When InGa3BBi5 in R3m is calculated with rMS-RPBEl, the density of states within about 0.2 eV of the Fermi level is 0.165 states/eV per atom.
When Ga2PN in P4/mmm (+2.4% biaxial strain in the (001) plane) is calculated with rev-vdW-DF2, the density of states within about 0.2 eV of the Fermi level is 0.511 states/eV per atom, the mean Fermi velocity is 4.907 10⁵ m/s and the mean in-plane stress, positive in tension is 5.089 GPa.
When AuTa in P2$_1$/m, monoclinic (in the VAu lattice) is calculated with r2SCAN+SOC (remark: doubtful), the density of states within about 0.2 eV of the Fermi level is 0.668 states/eV per atom.
We ran DFT-LDA on Al$_3$CuNiPt in P3m1, trigonal (under uniaxial strain of +2.4% in the [1-100] direction) and found that its density of states within about 0.2 eV of the Fermi level is 0.245 states/eV per atom and its uniaxial stress, positive in tension is 2.998 GPa.
When IrHf in P4/mmm, tetragonal is calculated with HSE12s, the density of states within about 0.2 eV of the Fermi level is 0.562 states/eV per atom and the mean Fermi velocity is 5.992 10⁵ m/s.
We ran HSE on NiPtRu$_2$ in P4mm, tetragonal and found that its density of states within about 0.2 eV of the Fermi level is 0.840 states/eV per atom and its mean Fermi velocity is 5.404 10⁵ m/s.
When Ag3BiTe4 in I-42m is calculated with HSE, the density of states within about 0.2 eV of the Fermi level is 0.210 states/eV per atom.
When AgCo$_2$Zr$_2$ in Immm, orthorhombic (in the Zr$_2$Co$_2$Cu lattice) is calculated with GGA-PBEsol, the density of states within about 0.2 eV of the Fermi level is 0.857 states/eV per atom.